{"formula": "hydroxylated α-cristobalite SiO2(101) (single silanols, 4.9 OH/nm²)", "case": "band of the Ru-C stretch of CH bonded to two C and Ru (one mode per cell) at the reacting site before the step O-Ru(C5H5)* + H2O → O-Ru(OH)* + CpH (earlier: RuCp2 binds at O-H and loses Cp as CpH), supercell cross-section 1.6 nm²", "xc": "r²SCAN+rVV10", "remark": "such values missed their lab check in r2SCAN+rVV10; less sure, as it couples to atoms that were held", "harmonic frequency ω [cm-1]": 457, "harmonic frequency ω of the deuterated analog (D for H) [cm-1]": 431}
{"formula": "H/Si(001)-(2×1)", "case": "band of the Si-H stretch of SiH bonded to two Si and Sn (one mode per cell) at the reacting site after the step H* + H* → H2(g) (at neighbouring atoms of two dimers in one row (Si-H and Sn-H)), supercell cross-section 2.4 nm²", "xc": "r²SCAN+rVV10", "remark": "the product may have lower forms", "harmonic frequency ω [cm-1]": 2136, "band position with Morse anharmonic correction [cm-1]": 2054, "harmonic frequency ω of the deuterated analog (D for H) [cm-1]": 1536}